First-principles data

MACE-MPA-0 (machine-learned potential) predicts that the Al(Zn) defect (12-fold site) in cubic Hf3Zn3N in Fd-3m (1 in 12) has a substitution energy E_sub of -0.38 eV.

r2SCAN+D3(BJ)-ATM gives Ga substituting for Au in AuCu2Zn in I4/mmm (1 in 8) a substitution energy E_sub of 0.10 eV.

PBEsol gives Cu substituting for Ni in BaNi2Al9 in P6/mmm (1 in 4) a substitution energy E_sub of 1.55 eV.

PET-OMAD-S (machine-learned potential) predicts that Sn substituting for Mg in MgYCu in C2/m (1 in 12) has a substitution energy E_sub of -1.18 eV.

HSE06 predicts that the Cl(Se) defect (site 3 of 3) in monoclinic In6GaTe4Se3 in Cm (1 in 9) has a substitution energy E_sub of -0.22 eV.

rVV10 predicts that the Hf(Ta) defect in 1T-tantalum disulfide (1 in 9) has a substitution energy E_sub of -1.42 eV.

LDA gives the Sb(Te) defect (site 2 of 3) in trigonal Hf2NbS3Te3 in P3m1 (1 in 12) (remark: doubtful: it includes the strain energy of another functional's geometry) a substitution energy E_sub of 0.96 eV.

PET-OMat-S (machine-learned potential) predicts that the Cd(Al) defect in orthorhombic Y4AlS3 in Cmmm (1 in 4) has a substitution energy E_sub of 0.41 eV.

N12 predicts that Pb substituting for Hf in HfNb5C3N3 in P3m1 (1 in 4) (remark: doubtful: it includes the strain energy of another functional's geometry) has a substitution energy E_sub of 8.19 eV.

PBEsol gives the N(Se) defect in tetragonal Cu3AsSe4 in I-42m (1 in 16) a substitution energy E_sub of 1.57 eV.

PET-OMat-S (machine-learned potential) predicts that Br substituting for S (site 6 of 7) in Ag4CdGe2S7 in Cc (1 in 14) has a substitution energy E_sub of 0.20 eV.

HSE06 predicts that the C(N) defect (3-fold site) in orthorhombic Hf3N2O3 in Cmc2_1 (1 in 8) (remark: doubtful: it includes the strain energy of another functional's geometry) has a substitution energy E_sub of 4.75 eV.

BEEF-vdW predicts that the Zr(Hf) defect in tetragonal Mg2HfIn in P4/mmm (1 in 8) has a substitution energy E_sub of -0.50 eV.

r2SCAN gives the P(S) defect in orthorhombic Pd3S in Cmcm (1 in 8) a substitution energy E_sub of -0.49 eV.

HSE06 gives the Si(Ge) defect in tetragonal Sc4Ge2O in I4/mmm (1 in 10) (remark: doubtful: the cells may differ in a second way, such as a distortion that only some of them made, so their differences needn't come from the stated change) a substitution energy E_sub of 0.22 eV.

optB88-vdW gives the Au(Ta) defect in AlB2-type tantalum diboride in P6/mmm (1 in 24) (remark: doubtful: it includes the strain energy of another functional's geometry) a substitution energy E_sub of 5.06 eV.

MACE-MPA-0 (machine-learned potential) predicts that the Al(Si) defect (next to 6 Co, 1 Mo and 6 Si) in rhombohedral MoCo3Si4 in R3 (1 in 16) has a substitution energy E_sub of 0.11 eV.

PBEsol predicts that the Hf(Ca) defect in trigonal CaLaAl2Si2 in P-3m1 (1 in 4) has a substitution energy E_sub of 0.45 eV.

AM05 gives Ga substituting for Zn in Ba3Sr3AgZn2 in P31m (1 in 6) (remark: doubtful: it includes the strain energy of another functional's geometry) a substitution energy E_sub of -0.92 eV.

MACE-MPA-0 (machine-learned potential) predicts that Mn substituting for Sc (site 1 of 3) in Sc5IrZn4 in P4/mmm (1 in 20) has a substitution energy E_sub of 0.93 eV.

r2SCAN predicts that the Mo(Si) defect in wurtzite-stannite Cu2HgSiS4 (1 in 4) has a substitution energy E_sub of 1.16 eV.

LDA predicts that Fe substituting for Ru in hcp Ru in P63/mmc (1 in 36) (remark: doubtful: it includes the strain energy of another functional's geometry) has a substitution energy E_sub of 0.28 eV.

PBEsol predicts that the Sc(Pt) defect (10-fold site) in orthorhombic Pt3Ge2 in Cmcm (1 in 18) has a substitution energy E_sub of -1.26 eV.

PET-MAD-S 1.6 (machine-learned potential) gives Ge substituting for Al in HfCu2Al in P63/mmc (1 in 8) a substitution energy E_sub of 0.22 eV.